crystal & symmetry & system & method & remark & result \\
\hline
D022 NbPd3 & I4/mmm & Zn substituting for Pd (site 2 of 2), 1 in 27 & PBEsol & - & substitution energy 0.4 eV \\
Pt₃Pd₂Fe₄ & Fmm2 & - & r2SCAN & doubtful: the cell and its end members may not have kept one structure & energy of mixing from Fe4Pd5 and Fe4Pt5 in the I4/mmm structure -11.31 meV/atom \\
MnTi₂Zr & P4/mmm & - & PET-OMat-S (machine-learned potential) & - & lowest optical phonon at the zone centre (negative if imaginary) 112.8 cm⁻¹ \\
SnFrTe₃ & P1̄ & indium dopant on a tin site (In_Sn), 1-in-6 replacement & HSE06 & doubtful: it includes the strain energy of another functional's geometry & substitution energy 0.1 eV \\
(110) ordered In₀.₆Ga₀.₄Te surface & I4/mmm & 9.1 Å slab & LDA & - & work function 5.0 eV \\
(112̄0) YH₂Cl surface & P6/mmm & 3.8 Å slab & HSE06 & - & theoretical band gap 4.0 eV \\
(100) InPtMg₂Sr surface & I4mm & 13.1 Å slab & r2SCAN & - & work function 3.3 eV \\
Pt₃Fe₅ & Cmmm & - & r2SCAN & - & lattice constant a 7.379 Å; lattice constant b 7.626 Å; lattice constant c 3.858 Å \\